crystal  space group  system  functional  remark  result
CdTiSeO6  P-31c  -  DFT-r2SCAN  -  V/N 11.6 Å³/atom
Ti4W5  P-3m1  +1% biaxial strain in the (10-10) plane  DFT-HSE06  -  V/N 16.2 Å³/atom
NaBaTiBiO6  F-43m  -  DD-r2SCANH  -  calculated band gap 2.68 eV
AlSc<sub>2</sub>CuO<sub>5</sub>  P3m1  -  LDA+U  -  V/N 10.7 Å³/atom
ordered La<sub>2</sub>PtPdAs<sub>1.5</sub>P<sub>0.5</sub>  C2  -  SevenNet-l3i5 (machine-learned potential)  -  V/N 22.4 Å³/atom
MnIr  P4/mmm  +2.4% shear, axes [110] and [001]  DFT-HSE06  doubtful: the result may have an error that comes from the set-up or the analysis  largest local magnetic moment (spin contribution) 4.210 Bohr magnetons
Ta2TiSiC4  P3m1  +1% biaxial strain in the (10-10) plane  DFT-r2SCAN  -  length of lattice vector c 10.88 Å; density 7.748 g/cm^3; ⟨d<sub>NN</sub>⟩ 2.001 Å; shortest Si–neighbor distance in the first coordination shell 1.911 Å; maximum first-shell bond length around silicon 1.992 Å; lattice strain perpendicular to the (10-10) planes -0.926 %
ordered Mg<sub>0.5</sub>Hg<sub>0.5</sub>GeAs<sub>2</sub>  I-4  -  GAM  -  formation energy from the elements 0.03 eV atom⁻¹
ordered Mg<sub>0.5</sub>Hg<sub>0.5</sub>MnTe<sub>2</sub>  R3m  -  DFT-HSE06  not the ground state  Hill shear modulus 13.77 GPa; E<sub>VRH</sub> 37.03 GPa; c<sub>11</sub> 62.88 GPa; c<sub>12</sub> 31.30 GPa; c<sub>13</sub> 26.46 GPa; c<sub>33</sub> 62.45 GPa
BiSb<sub>2</sub>Te<sub>4</sub>  R-3m  -  DFT-HSE06  doubtful: it includes the strain energy of another functional's geometry  formation energy from the elements -0.06 eV atom⁻¹
Ni<sub>4</sub>Hf<sub>3</sub>Si<sub>4</sub>  Immm  -  DFT-r2SCAN  -  calculated band gap 0.00 eV
RuNi2Cu5  C2/m  -  DFT-r2SCAN  -  net magnetic moment μ 0.34 μ_B/atom